Computed values

Within r²SCAN, O-phase Ti₂NbAl(110) surface (remark: on (110), with the saddle 0.75 eV below the gas) is found to have a kinetic barrier to dissociative adsorption of H₂O gas with the r2SCAN meta-GGA of 0.00 eV.
Within r²SCAN, the (100) surface of LiRu2B2 (Cmmm) (remark: on (100), with the saddle 0.79 eV below the gas) is found to have a kinetic barrier to dissociative adsorption of H₂O gas with the r2SCAN meta-GGA of 0.00 eV.
Within r²SCAN, Sc₃CoGa₃(201̄) surface (#12) (remark: on (20−1), with the saddle 0.67 eV below the gas) is found to have a kinetic barrier to dissociative adsorption of H₂O gas with the r2SCAN meta-GGA of 0.00 eV.
The (100) surface of CuSn4S8 (F-43m) was studied in r²SCAN (remark: on (100), O next to Sn, H to S), where its kinetic barrier to dissociative adsorption of H₂O gas with the r2SCAN meta-GGA equals 0.14 eV, its activation barrier Ea for H₂O(ads) dissociation calculated with the r2SCAN functional equals 0.74 eV, its H₂O dissociation TS energy (r2SCAN) equals 0.14 eV and its r²SCAN co-adsorption energy of adjacent H₂O fragments equals -0.27 eV.
tetragonal PdS(121) surface was studied in r²SCAN (remark: on (121), with the saddle 0.01 eV below the gas), where its kinetic barrier to dissociative adsorption of H₂O gas with the r2SCAN meta-GGA equals 0.00 eV.
Within r²SCAN, Hf₈N₅(001) surface (#115) (remark: on the Hf2N side of (001), with the saddle 0.47 eV below the gas) is found to have a kinetic barrier to dissociative adsorption of H₂O gas with the r2SCAN meta-GGA of 0.00 eV.
Within r²SCAN, Ta₆W₃Ru(102̄) surface (#11) (remark: on (10−2), with the saddle 0.54 eV below the gas) is found to have a kinetic barrier to dissociative adsorption of H₂O gas with the r2SCAN meta-GGA of 0.00 eV.
Within r²SCAN, CeIn₂Bi(111) surface (#123) (remark: on (111), with the saddle 0.06 eV below the gas) is found to have a kinetic barrier to dissociative adsorption of H₂O gas with the r2SCAN meta-GGA of 0.00 eV.
Within r²SCAN, TiOsGe(110) surface (#46) (remark: on the Ti2Os side of (110), with the saddle 1.01 eV below the gas) is found to have a kinetic barrier to dissociative adsorption of H₂O gas with the r2SCAN meta-GGA of 0.00 eV.
Within r²SCAN, HfVW(121) surface (#74) (remark: on (121), with the saddle 0.92 eV below the gas) is found to have a kinetic barrier to dissociative adsorption of H₂O gas with the r2SCAN meta-GGA of 0.00 eV.
Within r²SCAN, ZrRhGe(101) surface (#62) (remark: on (101), with the saddle 0.94 eV below the gas) is found to have a kinetic barrier to dissociative adsorption of H₂O gas with the r2SCAN meta-GGA of 0.00 eV.
Within r²SCAN, SrCu₂Al₃(101̄0) surface (#191) (remark: on the SrAl side of (10−10), with the saddle 0.53 eV below the gas) is found to have a kinetic barrier to dissociative adsorption of H₂O gas with the r2SCAN meta-GGA of 0.00 eV.
Sr₃GaGe₃(201̄) surface (#12) was studied in r²SCAN (remark: on (20−1), with the saddle 0.56 eV below the gas), where its kinetic barrier to dissociative adsorption of H₂O gas with the r2SCAN meta-GGA equals 0.00 eV.
Within r²SCAN, tau-Ti₃Co₂₀B₆(111) surface (remark: on the TiB3 side of (111), with the saddle 0.70 eV below the gas) is found to have a kinetic barrier to dissociative adsorption of H₂O gas with the r2SCAN meta-GGA of 0.00 eV.
Nd₆RhTe₅(101̄) surface (#12) was studied in r²SCAN (remark: on (10−1), with the saddle 0.66 eV below the gas), where its kinetic barrier to dissociative adsorption of H₂O gas with the r2SCAN meta-GGA equals 0.00 eV.
The (130) surface of Ta3GaC (Cmcm) was studied in r²SCAN (remark: on (130), with the saddle 0.45 eV below the gas), where its kinetic barrier to dissociative adsorption of H₂O gas with the r2SCAN meta-GGA equals 0.00 eV.
Within r²SCAN, TmCu₄Ge₂(211) surface (#136) (remark: on (211), with the saddle 0.52 eV below the gas) is found to have a kinetic barrier to dissociative adsorption of H₂O gas with the r2SCAN meta-GGA of 0.00 eV.
Ta₃Al(001) surface (#63) was studied in r²SCAN (remark: on (001), with the saddle 0.49 eV below the gas), where its kinetic barrier to dissociative adsorption of H₂O gas with the r2SCAN meta-GGA equals 0.00 eV.
YZr₅(101̄0) surface (#189) was studied in r²SCAN (remark: on the Zr side of (10−10), with the saddle 0.73 eV below the gas), where its kinetic barrier to dissociative adsorption of H₂O gas with the r2SCAN meta-GGA equals 0.00 eV.
TiIrSi(210) surface (#62) was studied in r²SCAN (remark: on (210), with the saddle 0.51 eV below the gas), where its kinetic barrier to dissociative adsorption of H₂O gas with the r2SCAN meta-GGA equals 0.00 eV.
Within r²SCAN, the (210) surface of VNiSi (Pnma) (remark: on (210), with the saddle 0.05 eV below the gas) is found to have a kinetic barrier to dissociative adsorption of H₂O gas with the r2SCAN meta-GGA of 0.00 eV.
Within r²SCAN, Mn₃N(112̄1) surface (#182) (remark: on (11−21), with the saddle 0.14 eV below the gas) is found to have a kinetic barrier to dissociative adsorption of H₂O gas with the r2SCAN meta-GGA of 0.00 eV.
Y₂GaSn(101̄) surface (#11) was studied in r²SCAN (remark: on (10−1), with the saddle 0.45 eV below the gas), where its kinetic barrier to dissociative adsorption of H₂O gas with the r2SCAN meta-GGA equals 0.00 eV.
Hf₃Ti₇Ga₃Sb₃(0001) surface (#189) was studied in r²SCAN (remark: on the Ti side of (0001), with the saddle 0.77 eV below the gas), where its kinetic barrier to dissociative adsorption of H₂O gas with the r2SCAN meta-GGA equals 0.00 eV.
Within r²SCAN, Ni₂B(211) surface (#140) (remark: on (211), next to Ni) is found to have a kinetic barrier to dissociative adsorption of H₂O gas with the r2SCAN meta-GGA of 0.29 eV, an activation barrier Ea for H₂O(ads) dissociation calculated with the r2SCAN functional of 0.96 eV, a H₂O dissociation TS energy (r2SCAN) of 0.29 eV and a r²SCAN co-adsorption energy of adjacent H₂O fragments of -0.88 eV.
Within r²SCAN, MgCoSi₂(110) surface (#63) (remark: on (110), with the saddle 0.45 eV below the gas) is found to have a kinetic barrier to dissociative adsorption of H₂O gas with the r2SCAN meta-GGA of 0.00 eV.
Nb₆GaSn(100) surface (#200) was studied in r²SCAN (remark: on the Nb side of (100), with the saddle 0.65 eV below the gas), where its kinetic barrier to dissociative adsorption of H₂O gas with the r2SCAN meta-GGA equals 0.00 eV.
Within r²SCAN, the (102) surface of Hf2Ti3Ge4 (P21/c) (remark: on (102), with the saddle 0.76 eV below the gas) is found to have a kinetic barrier to dissociative adsorption of H₂O gas with the r2SCAN meta-GGA of 0.00 eV.
The (10-14) surface of HfZrN2 (R-3m) was studied in r²SCAN (remark: on (10−14), with the saddle 0.46 eV below the gas), where its kinetic barrier to dissociative adsorption of H₂O gas with the r2SCAN meta-GGA equals 0.00 eV.
Within r²SCAN, ThPb₃(111) surface (#221) (remark: on (111), with the saddle 0.18 eV below the gas) is found to have a kinetic barrier to dissociative adsorption of H₂O gas with the r2SCAN meta-GGA of 0.00 eV.
Within r²SCAN, Cr₄Re(310) surface (#87) (remark: on (310), with the saddle 0.44 eV below the gas) is found to have a kinetic barrier to dissociative adsorption of H₂O gas with the r2SCAN meta-GGA of 0.00 eV.
Within r²SCAN, pyrite-type RhTe₂(100) surface (remark: on (100), O next to Te, H to Rh) is found to have a kinetic barrier to dissociative adsorption of H₂O gas with the r2SCAN meta-GGA of 1.22 eV, an activation barrier Ea for H₂O(ads) dissociation calculated with the r2SCAN functional of 1.44 eV, a H₂O dissociation TS energy (r2SCAN) of 1.217 eV and a r²SCAN co-adsorption energy of adjacent H₂O fragments of 0.71 eV.